DFT results

formula; symmetry; system; theory; remark; total spin moment per cell [μB]; maximum atom-resolved spin moment [μB]
Mn2Cr3FeO8; R-3m; V_{O}^{0} (next to 3 Cr and 1 Mn), 28-atom cell; r2SCAN meta-GGA; -; 8; 4.157
Mg3Zn3S4Se2; P3m1; P_{S} (site 3 of 4), 6.25% P; r²SCAN+rVV10; doubtful: the moment doesn't fit the electron count, so bands are partly filled on this k-mesh; 0.794; 0.264